With PBEsol+D3(BJ), we obtain for the neutral Cs vacancy (site 2 of 2) in LiNa3Cs2As2 [Pm, #6] (32-atom supercell, elemental reference states) (remark: doubtful: it includes the strain energy of another functional's geometry) an E_f of 2.03 eV.

Calculations on the neutral Se vacancy (site 3 of 3) in Pb3Se2Te [P2/m, #10] (24-atom supercell, elemental reference states) with hybrid DFT (HSE06) (remark: doubtful: it includes the strain energy of another functional's geometry) yield an E_f of 2.44 eV.